Calculated properties

Calculations on Ga2PAs (F-43m) with WC (remark: doubtful: it includes the strain energy of another functional's geometry) yield an energy relative to the P-4m2 ordering of 1.458 meV per atom.
Calculations on InGaSb2 (F-43m) with r2SCAN+D4 (remark: doubtful: it includes the strain energy of another functional's geometry) yield an energy relative to the P-4m2 ordering of 6.911 meV per atom.
With r2SCAN, we obtain for PbSiGe2 (F-43m) (remark: doubtful: it includes the strain energy of another functional's geometry) an energy relative to the P-4m2 ordering of 23.13 meV per atom.
With LDA, we obtain for AlGaAs2 (F-43m) (remark: doubtful: it includes the strain energy of another functional's geometry) an energy relative to the P-4m2 ordering of -1.219 meV per atom.
Calculations on GaBP2 (P-4m2) (ordered Pmm2 structure with 33% unlike-atom pairs) with PBE yield an energy relative to the P-4m2 ordering of 0.000 meV per atom.
Calculations on Hf3ZrO8 (C2/c) with TPSS (remark: doubtful: it includes the strain energy of another functional's geometry) yield an energy relative to the P-4m2 ordering of 0.462 meV per atom.
Calculations on Mg2SSe (F-43m) with r2SCAN yield an energy relative to the P-4m2 ordering of 2.462 meV per atom.
With PBEsol, we obtain for Al2AsSb (R3m) an energy relative to the P-4m2 ordering of 6.677 meV per atom.
Calculations on Zn2SSe (R3m) with PBE yield an energy relative to the P-4m2 ordering of 2.481 meV per atom.
Calculations on AlInSb2 (F-43m) with PBE (remark: doubtful: it includes the strain energy of another functional's geometry) yield an energy relative to the P-4m2 ordering of 6.836 meV per atom.